crystal, symmetry, case, functional, result
orthorhombic PdSrZn, #62, -, DFT-r2SCAN, density of states within about 0.4 eV of the Fermi energy 0.391 states/eV per atom; isotropic shear modulus μ (Hill approximation) 22.70 GPa; Young's modulus (Voigt–Reuss–Hill average) 60.31 GPa; Hill-averaged Poisson ratio 0.328; aggregate compressional wave velocity V_P 3.707 km s⁻¹; aggregate shear-wave velocity V_S 1.875 km s⁻¹
ZrTiPd14, P4/mmm, "neutral Pd vacancy (site 3 of 5), 32-atom cell", HISS, density of states within about 0.4 eV of the Fermi energy 0.446 states/eV per atom
triclinic LaPt5Sb, #2, -, BEEF-vdW, density of states within about 0.4 eV of the Fermi energy 0.543 states/eV per atom
tetragonal AgSb5Sn4, #139, "neutral Ag-on-Sn antisite (AgSn) (site 1 of 2), 50-atom host supercell", r2SCAN-L, density of states within about 0.4 eV of the Fermi energy 0.494 states/eV per atom